| Formula | Space group | System | Functional | me* [m₀] |
|---|---|---|---|---|
| Se3 Te2 Zn5 | Imm2 | -1% uniaxial strain along [001] | r2SCAN | 0.12 |
| In2GaAlO6 | R3 | - | PBE | 0.21 |